DFT results

monoclinic HfO2 in P21/c | r2SCAN | static dielectric constant ε0 17.7; vs measured: static permittivity = 17 (monoclinic)
Mg14AgAl in P4/mmm | r2SCAN | mean atomic volume 21.4 Å³/atom
Co2BeB2 in P4/mbm | r2SCAN | mass per unit volume 6.42 g/cc | energy relative to competing phases 12 meV/atom | cohesive energy of the solid 5.40 eV/atom | DOS at the Fermi level 0.30 per eV per atom
ThGeSe in I4/mmm | r2SCAN | incompressibility 95 GPa